Simulation summary

Crystal, Symmetry, System, Method, Remark, Result
Mn2FeSi, No. 216, -, PBEsol, not the ground state; doubtful, magnetization M 0.51 μB/atom
RbClF2, R-3m, -, rSCAN, doubtful: it includes the strain energy of another functional's geometry, formation energy per atom -1.79 eV atom⁻¹
NbRu2Ti, No. 225, -, r2SCAN, -, EPC constant λ 1.081; electronic mean free path at T = 300 K 3.123 nm
HfCl4, I41/amd, -, r²SCAN+SOC, -, computed energy gap 3.37 eV
KZn4P3, No. 166, -, HSE06, -, computed energy gap 1.09 eV
Ti2SiAsTe2, No. 115, -, r²SCAN+D3(BJ), -, lattice parameter a 3.585 Å; unit cell dimension c 9.655 Å; mass density 6.074 g/cm3; mean NN distance 2.680 Å
Y4Ga2O, No. 139, -, PBEsol, "doubtful: the average over energy may be far from the value at the Fermi level itself, and can even change the other way", electronic DOS in a window of about ±0.2 eV centered on the Fermi energy 0.521 states/eV per atom
HfS2, No. 166, at 1 GPa, PET-OMat-S+D3(BJ) (machine-learned potential), -, average volume per atom 21.4 Å³ per atom